Simulation summary

With r2SCAN meta-GGA, we obtain for orthorhombic BaPdPb (space group Pnma, #62) a crystallographic density Dx of 8.86 g/cm3, an atomization energy per atom of 3.65 eV per atom and a DOS at EF of 0.28 per eV per atom.

Calculations on hexagonal Bi4Si9O24 (space group P-6, #174) with r2SCAN meta-GGA yield a crystallographic density Dx of 4.80 g/cm3, an E_hull (compound itself excluded from the hull) of 19 meV/atom and an atomization energy per atom of 5.79 eV per atom.